{"formula": "ZB InP", "case": "complex formed by a Sn atom occupying an In lattice site and a Be atom occupying an In lattice site, charge 0, atom: Sn with 4 P at 2.53 to 2.55 Å, part of the defect", "xc": "r2SCAN ΔSCF", "remark": "such values missed their lab check, which had only other elements; one k-point can split like atoms by about 0.3 eV", "Sn 3d core-level shift with respect to Sn_In in the +1 charge state [eV]": -0.28, "initial-state component of the Sn 3d XPS chemical shift, referenced to tin substituting for indium in the +1 charge state [eV]": -0.28, "core-hole screening contribution to the Sn 3d binding-energy shift with respect to substitutional Sn_In with charge +1 [eV]": 0.00}
{"formula": "bixbyite In2O3", "case": "complex formed by a Zn atom occupying an In lattice site and a Sn atom occupying an In lattice site, charge 0, on the In site with 6 O at 2.13 to 2.23 Å and the In site with 6 O at 2.18 Å, atom: Sn with 6 O at 2.05 to 2.11 Å, part of the defect", "xc": "r2SCAN ΔSCF", "remark": "such values missed their lab check, which had only other elements", "Sn 3d core-level shift with respect to Sn_In in the +1 charge state [eV]": -0.50, "initial-state component of the Sn 3d XPS chemical shift, referenced to tin substituting for indium in the +1 charge state [eV]": -0.49, "core-hole screening contribution to the Sn 3d binding-energy shift with respect to substitutional Sn_In with charge +1 [eV]": -0.01}
{"formula": "C", "sg": "Fd-3m", "case": "complex formed by substitutional Sn and substitutional B, charge +1, atom: Sn with 6 C at 1.90 to 2.48 Å and 1 B at 2.01 Å, part of the defect", "xc": "PBEsol ΔSCF on r2SCAN geometries", "remark": "such values missed their lab check, which had only other elements; one k-point can split like atoms by about 0.3 eV", "Sn 3d core-level shift with respect to Sn_C in the 0 charge state [eV]": 1.76}
{"formula": "amorphous Al2O3 on SnO(001)", "case": "Sn atom (bonded to 4 O at 2.06 to 2.14 Å and 1 Al at 2.66 Å; 1.9 Å from the defect's centre; 2.0 Å into the SnO from the interface) at a regular Sn-Al bond with added H (charge +1; 0.3 Å into the SnO from the interface) in a stack", "xc": "PBEsol ΔSCF on HSE06+D3(BJ) geometries", "remark": "atoms' shifts narrowly missed their lab check; one small model of the interface; the passivant doesn't stay bonded at the defect; the named bond stays whole, and another breaks", "Sn 3d XPS chemical shift relative to the average binding energy inside defect-free SnO [eV]": 0.65, "ΔE_init(Sn 3d) relative to the mean binding energy inside defect-free SnO [eV]": 0.51, "Sn 3d final-state shift vs. the average peak position in the interior of the pristine SnO [eV]": 0.14}
{"formula": "monoclinic HfO2", "sg": "P21/c", "case": "S on O's site next to Sn on Hf's site, charge -2, on the O site with 3 Hf at 2.04 to 2.14 Å, atom: Sn with 6 O at 2.15 to 2.69 Å and 1 S at 2.65 Å, part of the defect", "xc": "r2SCAN ΔSCF", "remark": "such values missed their lab check, which had only other elements", "Sn 3d core-level shift with respect to Sn_Hf in the 0 charge state [eV]": -2.28, "initial-state component of the Sn 3d XPS chemical shift, referenced to tin substituting for hafnium in the 0 charge state [eV]": -1.98, "core-hole screening contribution to the Sn 3d binding-energy shift with respect to substitutional Sn_Hf with charge 0 [eV]": -0.30}